Within r2SCAN, shandite-type Co3Sn2S2 is found to have a mean Bader basin volume V_Bader of Co of 11.5 Å³, a mean Bader basin volume V_Bader of Sn of 18.5 Å³ and a mean Bader basin volume V_Bader of S of 18.1 Å³.
CuAg5 (C2/m) was studied in r2SCAN, where its mean Bader basin volume V_Bader of Cu equals 13.3 Å³ and its mean Bader basin volume V_Bader of Ag equals 17.0 Å³.
hexagonal Hf4In3 (P6/mmm) was studied in r2SCAN, where its mean Bader basin volume V_Bader of Hf equals 20.2 Å³ and its mean Bader basin volume V_Bader of In equals 23.3 Å³.
Within r2SCAN, triclinic BiCuW2O8 (P-1) is found to have a mean Bader basin volume V_Bader of Bi of 17.5 Å³, a mean Bader basin volume V_Bader of Cu of 14.2 Å³, a mean Bader basin volume V_Bader of W of 9.2 Å³ and a mean Bader basin volume V_Bader of O of 13.7 Å³.
Cu8Ga2Al (C2/m) was studied in r2SCAN, where its mean Bader basin volume V_Bader of Cu equals 12.7 Å³, its mean Bader basin volume V_Bader of Ga equals 13.1 Å³ and its mean Bader basin volume V_Bader of Al equals 7.2 Å³.
Within r²SCAN+rVV10, triclinic C11H12Cl3NO3 (P-1) is found to have a mean Bader basin volume V_Bader of C of 9.0 Å³, a mean Bader basin volume V_Bader of H of 5.9 Å³, a mean Bader basin volume V_Bader of O of 15.5 Å³, a mean Bader basin volume V_Bader of N of 13.6 Å³ and a mean Bader basin volume V_Bader of Cl of 30.9 Å³.
orthorhombic Ta2Co3 (Fdd2) was studied in r2SCAN, where its mean Bader basin volume V_Bader of Ta equals 13.6 Å³ and its mean Bader basin volume V_Bader of Co equals 12.8 Å³.
Within r2SCAN, trigonal KNiAu3(CN)6 (P312) is found to have a mean Bader basin volume V_Bader of K of 20.9 Å³, a mean Bader basin volume V_Bader of Ni of 8.6 Å³, a mean Bader basin volume V_Bader of Au of 26.4 Å³, a mean Bader basin volume V_Bader of C of 11.8 Å³ and a mean Bader basin volume V_Bader of N of 19.0 Å³.
monoclinic CdSnAsP (Cc) was studied in r²SCAN+rVV10, where its mean Bader basin volume V_Bader of Cd equals 22.5 Å³, its mean Bader basin volume V_Bader of Sn equals 23.7 Å³, its mean Bader basin volume V_Bader of As equals 31.2 Å³ and its mean Bader basin volume V_Bader of P equals 28.8 Å³.
cubic HfTcRhSn (F-43m) was studied in r2SCAN, where its mean Bader basin volume V_Bader of Hf equals 12.7 Å³, its mean Bader basin volume V_Bader of Tc equals 18.6 Å³, its mean Bader basin volume V_Bader of Rh equals 18.8 Å³ and its mean Bader basin volume V_Bader of Sn equals 16.7 Å³.
Within r²SCAN+rVV10, monoclinic Cs2LiAcBr6 (P2_1/c) is found to have a mean Bader basin volume V_Bader of Cs of 40.8 Å³, a mean Bader basin volume V_Bader of Li of 3.9 Å³, a mean Bader basin volume V_Bader of Ac of 24.7 Å³ and a mean Bader basin volume V_Bader of Br of 42.4 Å³.
Within r2SCAN, YZrRu6B4 (Pmmm) is found to have a mean Bader basin volume V_Bader of Y of 14.2 Å³, a mean Bader basin volume V_Bader of Zr of 13.7 Å³, a mean Bader basin volume V_Bader of Ru of 15.8 Å³ and a mean Bader basin volume V_Bader of B of 7.8 Å³.
tetragonal MoRh6Ga (P4/mmm) was studied in r2SCAN, where its mean Bader basin volume V_Bader of Mo equals 12.2 Å³, its mean Bader basin volume V_Bader of Rh equals 14.7 Å³ and its mean Bader basin volume V_Bader of Ga equals 11.2 Å³.
Within r²SCAN+U+rVV10, botallackite (Cu2(OH)3Cl) is found to have a mean Bader basin volume V_Bader of Cu of 9.7 Å³, a mean Bader basin volume V_Bader of O of 13.3 Å³, a mean Bader basin volume V_Bader of H of 2.5 Å³ and a mean Bader basin volume V_Bader of Cl of 29.1 Å³.
CsAlSiO4 (Pna21) was studied in r2SCAN, where its mean Bader basin volume V_Bader of Cs equals 35.8 Å³, its mean Bader basin volume V_Bader of Al equals 3.4 Å³, its mean Bader basin volume V_Bader of Si equals 2.7 Å³ and its mean Bader basin volume V_Bader of O equals 17.9 Å³.
Within r2SCAN, cubic Rb2LiRuF6 (Fm-3m) is found to have a mean Bader basin volume V_Bader of Rb of 21.7 Å³, a mean Bader basin volume V_Bader of Li of 3.3 Å³, a mean Bader basin volume V_Bader of Ru of 11.8 Å³ and a mean Bader basin volume V_Bader of F of 13.6 Å³.